EuPdTeO6 (space group P312)
functional: r2SCAN meta-GGA
reflectance at 450 nm: 21 %
reflectance at 550 nm: 17 %
reflectance at 633 nm: 15 %
reflectance at 650 nm: 14 %